DFT results

Compound  Symmetry  System  Theory  Remark  Substitution energy [eV]
Sn8GeSi7  P-4  In substituting for Sn (site 2 of 4), 1 in 16  PBEsol  -  0.25
TiZnIn2  P4/mmm, No. 123  Cu atom occupying a Zn lattice site, 1 out of 8  r2SCAN  -  -0.08
Y2AgSn  P4/mmm, No. 123  Au atom occupying an Ag lattice site, 1 out of 8  PET-OMat-S (machine-learned potential)  -  -0.85
trigonal Se  P3121  Sb substituting for Se, 1 in 27  rev-vdW-DF2  doubtful  -0.02
beta-ZrSi  Cmcm  Al substituting for Si, 1 in 12  r2SCAN-L  doubtful: it includes the strain energy of another functional's geometry  0.44
ordered SnS1.6Se0.4  P-3m1, No. 164  As atom occupying a S lattice site (site 3 of 4), 1 out of 24  r2SCAN+D3(BJ)  -  2.20
La3Al2I2  P-1, No. 2  Si atom occupying an Al lattice site (3-fold site), 1 out of 8  PBEsol  -  -0.84
HfP2S6  Fdd2, No. 43  Sn atom occupying a P lattice site, 1 out of 8  r2SCAN+D3(BJ)-ATM  -  1.75